DFT results

* (112)-oriented CaBe2Ge2-type Ni$_2$LaAs$_2$ surface: RPBE (remark: on (112), next to Ni) dissociative adsorption barrier of gas-phase H$_2$ (RPBE) 0.15 eV, RPBE energy barrier for H$_2$ dissociation from the molecularly adsorbed state 0.25 eV, RPBE transition-state energy for H$_2$ dissociation 0.15 eV
* NaCd3O4 in Cmmm: r2SCAN site magnetic moment (max.) 0.31 Bohr magnetons, saturation magnetisation μ_0M_s 0.11 T, absolute value of the spin polarization at E$_F$ 94 %, energy by which FM order is favored over the best competing order 6 meV per magnetic atom
* SnInCuS$_4$ in I$\bar{4}$: DD-r2SCANH with spin-orbit coupling DD-r²SCANH E$_g$(min. direct) − E$_g$(fundamental) 0.00 eV
* Bi$_2$SrO$_6$ in P$\bar{3}$1m: PBEsol theoretical density 6.96 g/cm3, E$_{hull}$ (compound itself excluded from the hull) 25 meV atom⁻¹
* Sn$_3$AuSe$_2$ in P$\bar{3}$m1: r2SCAN+rVV10 mean atomic volume 24.7 Å³/atom
* Pt$_3$Bi$_3$O$_{11}$ in Pn$\bar{3}$: r2SCAN magnetization M 0.00 μB per atom
* ZrFeCl$_6$ in P$\bar{3}$1c: r2SCAN+rVV10 site magnetic moment (max.) 3.54 Bohr magnetons, saturation magnetisation μ_0M_s 0.00 T, energy by which FM order is favored over the best competing order -1 meV per magnetic atom
* kagome Sn$_2$Fe$_3$: r2SCAN average energy of a set of vacancies 1.28 eV
* PdGeS in Pca2$_1$: r2SCAN mean atomic volume 17.3 Å³/atom
* ordered Mg$_{0.8}$Hg$_{0.2}$Se in R3m: r2SCAN+rVV10 formation enthalpy -1.20 eV/atom
* (211)-oriented HgSb$_2$ surface in I4$_1$22: r2SCAN+rVV10 (remark: perhaps lowered by a distortion) surface energy γ 0.34 J/m²
* (30$\bar{1}$)-oriented Lu$_{12}$Sb$_3$AsO$_{28}$ surface in C2/m: r2SCAN surface energy γ 1.07 J/m²
* (11$\bar{2}$0)-oriented HfSc surface in P$\bar{6}$m2: PBEsol surface energy γ 1.67 J/m²
* SnGe$_2$O$_6$ in C2/c, oxygen self-interstitial (O$_\text{i}$): the study of a defect (r2SCAN, against HSE06's band edges) E$_{form}$ (mid-gap Fermi level, growth conditions favoring the defect) 3.05 eV, formation energy of the interstitial with the Fermi level at midgap, referenced to the pure element 1.95 eV
* InZn$_2$PN$_4$ in Pmn2$_1$: r2SCAN+rVV10 bulk modulus 185 GPa
* Co$_6$NS$_8$ in Cm, non-spin-polarized: r2SCAN formation enthalpy -0.29 eV/atom
* Co$_2$Hf$_5$Te$_2$ in Cmcm: r2SCAN theoretical density 11.52 g/cm3, E$_{hull}$ (compound itself excluded from the hull) 45 meV atom⁻¹, atomization energy per atom 5.62 eV/atom, N(E$_F$) 0.54 per eV per atom
* SmMn2Ge2 in I4/mmm: r2SCAN minimum swap energy ΔE$_{swap}$ over pairs of unlike atoms 2.42 eV
* Bi$_4$TlAu$_2$ in P4$_2$/mnm: r2SCAN+rVV10 magnetization M 0.00 μB per atom
* (010)-oriented Zn$_{16}$PSe$_{15}$ surface in Cm: r2SCAN surface energy γ 0.39 J/m²
* NiTeO$_4$ in P2$_1$/c, element: O: r2SCAN, with a core hole average O 1s binding energy (core-hole method) 529.65 eV, ΔE$_B$ of O 1s (max − min over sites) 0.84 eV
* (100)-oriented AuPbO$_2$ surface in P$\bar{1}$: r2SCAN+rVV10 (remark: about 0.4 eV more on a face of like energy) electron affinity (semilocal DFT) 4.23 eV, ionisation potential from a semi-local functional 4.67 eV
* GeSbTe3 in R3m: r2SCAN+rVV10 bulk modulus 33 GPa
* (120)-oriented CdPt$_2$Sb surface in Pbcm: r2SCAN+rVV10 surface energy γ 1.21 J/m²
* Li3Ti2V3O10 in P-1: HSE06 mean atomic volume 10.2 Å³/atom
* (211)-oriented GaBe$_2$Ti$_2$ surface in P4/mbm: r2SCAN work function Φ 4.37 eV
* Na2Fe(SO4)F3 in P21/m: r2SCAN+U mean atomic volume 12.3 Å³/atom
* titanium trisulfide in P2$_1$/m: HSE06 isolated monolayer bandgap (HSE06) 1.12 eV
* (21$\bar{3}$1)-oriented BaCs$_4$I$_6$ surface in R$\bar{3}$c: r2SCAN+rVV10 surface energy γ 0.21 J/m²
* Cu2CdSiS4 in I-42m, (001) surface: r2SCAN surface energy γ 0.39 J/m²
* (010)-oriented CdCu$_2$SiSe$_3$S surface in Cm: r2SCAN+rVV10 surface energy γ 0.70 J/m²
* (110)-oriented ordered Cd$_{0.75}$Zn$_{0.25}$S surface in P$\bar{4}$3m: band alignment in G0W0 (on r2SCAN's bands) quasiparticle ionisation energy (IE) from G_0W_0 7.24 eV, depth of the G0W0 conduction band minimum below the vacuum level at the most stable surface 4.64 eV